Calculated properties

## orthorhombic BeSiN$_2$ (space group Pna2$_1$, no. 33), cobalt replacing beryllium, 1 in 8
vdW-DF2 results
calculated gap between the highest occupied and lowest unoccupied levels: 1.458 eV

## RbTe (space group Pbam, no. 55), barium replacing rubidium, 1 in 16
hybrid DFT (HSE06) results
remark: doubtful: a missing or small moment may come from starting with too little spin, or none
calculated gap between the highest occupied and lowest unoccupied levels: 0.000 eV

## SnGe5Si2 (space group I-4), Pb substituting for Sn, 1 in 5
DFT-PBEsol results
calculated gap between the highest occupied and lowest unoccupied levels: 0.113 eV

## HCuOF (space group P2$_1$/c, no. 14)
TM results
calculated gap between the highest occupied and lowest unoccupied levels: 1.004 eV

## Mg7ZnO8 (space group R-3m), In substituting for Mg (site 2 of 4), 14.3% In
mBJ results
calculated gap between the highest occupied and lowest unoccupied levels: 0.000 eV

## Cd2Hg8S5Se5 (space group Cm), Sb substituting for Se (site 2 of 5), 20% Sb
r²SCAN+D4 results
calculated gap between the highest occupied and lowest unoccupied levels: 0.000 eV

## beta-InSe, tin replacing selenium, 1 in 16
HSE06+D3(BJ) results
calculated gap between the highest occupied and lowest unoccupied levels: 0.000 eV

## PbCo$_2$F$_6$ (space group P$\bar{3}$1m, no. 162), neutral interstitial oxygen, 27-atom cell
DFT (r2SCAN) results
remark: doubtful: two programs disagree under PBEsol
calculated gap between the highest occupied and lowest unoccupied levels: 0.000 eV

## AgAlO$_2$ (space group P6$_3$/mmc, no. 194), palladium replacing aluminum, 1 in 8
hybrid DFT (HSE06) results
remark: doubtful: the k-mesh, or the interpolation on it, may be too coarse
calculated gap between the highest occupied and lowest unoccupied levels: 0.000 eV
net spin magnetisation per cell: 0.500 μB
largest single-site spin moment (m$_{max}$): 0.378 μB

## Ag$_3$PSe$_4$ (space group P$\bar{4}$3n, no. 218), molybdenum replacing phosphorus, 1 in 4
mBEEF results
calculated gap between the highest occupied and lowest unoccupied levels: 0.000 eV

## Si13C (space group Imm2), neutral Si vacancy (site 1 of 7), 28-atom cell
hybrid DFT (HSE06) results
calculated gap between the highest occupied and lowest unoccupied levels: 0.000 eV

## Li3NpO4 (space group Fmmm), Ag substituting for Li (site 1 of 3), 1 in 12
HISS results
calculated gap between the highest occupied and lowest unoccupied levels: 4.014 eV
net spin magnetisation per cell: 8 μB
largest single-site spin moment (m$_{max}$): 1.753 μB

## In$_6$N$_5$As (space group P31m, no. 157), neutral antisite arsenic on the indium sublattice (site 1 of 3), 36-atom cell
hybrid DFT (HSE06) results
calculated gap between the highest occupied and lowest unoccupied levels: 0.000 eV

## NiZrF6 (space group R-3), neutral Ni vacancy, 32-atom cell
hybrid DFT (HSE06) results
calculated gap between the highest occupied and lowest unoccupied levels: 0.000 eV

## Pb$_2$CdS$_3$ (space group P$\bar{3}$m1, no. 164), neutral lead monovacancy, 24-atom cell
vdW-DF-cx results
remark: doubtful: the k-points may have missed a band edge, or a crossing of bands
calculated gap between the highest occupied and lowest unoccupied levels: 0.056 eV

## ZrPdSi (space group Pnma), Mn substituting for Pd, 1 in 8
DFT (r2SCAN) results
calculated gap between the highest occupied and lowest unoccupied levels: 0.000 eV

## Ca$_3$RuO$_6$ (space group R$\bar{3}$, no. 148), fluorine replacing oxygen (site 2 of 2), 1 in 24
hybrid DFT (HSE06) results
calculated gap between the highest occupied and lowest unoccupied levels: 1.134 eV
net spin magnetisation per cell: 9 μB
largest single-site spin moment (m$_{max}$): 1.699 μB

## Ag2ZnSnS4 (space group I-42m)
DFT-PBEsol results
calculated gap between the highest occupied and lowest unoccupied levels: 0.123 eV
calculated maximum bandgap in the neighbourhood of the Fermi energy: 0.339 eV

## Cd$_4$Hg$_2$Se$_3$Te$_3$ (space group P3m1, no. 156), silver replacing mercury (next to 1 Se and 3 Te), 1 in 6
DFT (r2SCAN) results
remark: doubtful: the moment doesn't fit the electron count, so bands are partly filled on this k-mesh
calculated gap between the highest occupied and lowest unoccupied levels: 0.000 eV

## AsTe (space group P$\bar{3}$m1, no. 164), sulfur replacing arsenic (site 1 of 3), 1 in 24
vdW-DF-cx results
calculated gap between the highest occupied and lowest unoccupied levels: 0.000 eV

## Li$_2$NbO$_3$ (space group C2/m, no. 12), vanadium replacing niobium, 1 in 6
DD-r²SCANH results
calculated gap between the highest occupied and lowest unoccupied levels: 2.361 eV
net spin magnetisation per cell: 2 μB
largest single-site spin moment (m$_{max}$): 1.609 μB

## SnSi$_2$Ge$_3$ (space group Pmm2, no. 25), neutral antisite germanium on the tin sublattice (site 1 of 2), 24-atom cell
AM05 results
calculated gap between the highest occupied and lowest unoccupied levels: 0.000 eV

## GaAlAsSb (space group P3m1)
DFT-PBEsol results
calculated gap between the highest occupied and lowest unoccupied levels: 0.000 eV

## Ga$_4$Al$_2$N$_3$P$_3$ (space group R3, no. 146), neutral antisite nitrogen on the phosphorus sublattice (site 3 of 3), 24-atom cell
vdW-DF results
calculated gap between the highest occupied and lowest unoccupied levels: 0.000 eV